DFT results

hydroxylated monoclinic ZrO2(-111), with 4.5 bridging OH per nm², surface Zr atom (bonded to 7 O and H; 1.2 Å below the adsorbate-free surface's top heavy atom) beside intact adsorbed SiH2(NEt2)2, coverage 0.75 per nm² by r²SCAN ΔSCF on r²SCAN+rVV10 geometries (remark: its lab check passed, but had no case like this; its calibration, in a metal, may not carry over; a bond of the surface opens; less sure for a transition metal in a compound) => binding energy E$_b$ of the zirconium 3d5/2 level with respect to the vacuum level of the surface without adsorbates (calibrated to one measured line) 186.35 eV